Formula  Space group  System  Functional  Computed electronic band gap [eV]  lab value
Co₃TaTi₂(101) surface  P4/mmm  8.2 Å film  DFT-r2SCAN  0.00  -
GaIn₃Te₄  Cm  -  HSE06+D3  0.89  -
NaFrS  Cmcm  -  DFT-HSE06  2.18  -
bcc V(101̄0) surface  -  11.1 Å film  rev-vdW-DF2  0.00  bulk V (Im-3m): band gap 0 eV (a metal, no gap)
PtAu  Cmmm  (100) surface, 5.6 Å film  DFT (LDA)  0.00  bulk Au0.5Pt0.5 (alloy): band gap 0 eV (metallic, no gap)
Cd₃Mg₂S₃Se₂(100) surface  Imm2  8.3 Å film  DFT-HSE06  2.78  -
Ga₂In₂Ca₄P₃N  I4mm  -  DFT-HSE06  0.00  -
BiSn₂Au(112̄0) surface  R3̄m  4.2 Å film  rMS-RPBEl  0.00  -